Simulation summary

Q: What does rVV10 give for C6H12O2 (space group P-1) (remark: doubtful)?
A: The effective mass of electrons is 4.61 m₀.

Q: What does rev-vdW-DF2 give for Mo5S2Se4Te4 (space group P3m1)?
A: The atomic volume is 21.7 Å³ per atom.

Q: What does HSE06 give for RuCo3NiAg3 (space group P1) (P1 order with 53% unlike pairs)?
A: The magnetization M is 0.81 μB per atom.

Task: estimate the rev-vdW-DF2 result for NbW3S7Se (space group P3m1) (at 4 GPa).
Answer: volumetric strain -6.280 %

Q: What does PBEsol give for LiZrNiIn (space group P4/nmm)?
A: The formation energy per atom is -0.24 eV/atom.

Q: What does PBEsol give for LaIrCoO6 (space group P312)?
A: The DOS spin polarization near EF is 9.05 % and the maximum local spin moment is 0.780 Bohr magnetons.

Task: estimate the LDA result for Pb2SeBr2 (space group R-3m) (uniaxial strain ∥ [1-100]: -1.2%).
Answer: direction-averaged hole mass mh (harmonic mean) 0.494 m₀

Q: What does HSE06+D3 give for C14H12Cl6Si2 (space group P-1)?
A: The longest center-to-vertex distance in the C coordination polyhedron is 1.512 Å.

Q: What does r2SCAN give for BaMgAg2Al (space group I-4m2) (uniaxial strain ∥ [110]: -0.5%)?
A: The atomic volume is 25.0 Å³ per atom.

Q: What does r2SCAN give for SnGe4S3Te2 (space group R3m)?
A: The atomic volume is 24.7 Å³ per atom.

Q: What does PET-OMat-S (machine-learned potential) give for Y2Mn3FeSi4 (space group P-4m2)?
A: The elastic constant C44 is 83.97 GPa, the Hill-averaged Poisson ratio is 0.265, the polycrystalline longitudinal sound velocity is 6.360 km/s, the transverse wave speed cT in a polycrystalline solid is 3.597 km/s and the θD from elastic constants is 477.8 K.

Q: What does SevenNet-l3i5 (machine-learned potential) give for TaCo6Ti5 (space group Cmmm)?
A: The atomic volume is 13.4 Å³ per atom.

Task: estimate the PET-OMat-S (machine-learned potential) result for ZrRuZn5 (space group P4/mmm) (remark: without LO-TO splitting).
Answer: maximum zone-center phonon frequency (no LO-TO splitting) 252 cm^-1

Q: What does PBEsol give for Ti2TaAl3 (space group Cmmm)?
A: The atomic volume is 15.9 Å³ per atom.

Q: What does HSE06 give for MnFe2Al (space group F-43m) (remark: not the ground state; doubtful: it includes the strain energy of another functional's geometry)?
A: The formation energy per atom is -0.06 eV/atom.

Task: estimate the rVV10 result for FeOBr (space group P2/c).
Answer: magnetization M 0.00 μB per atom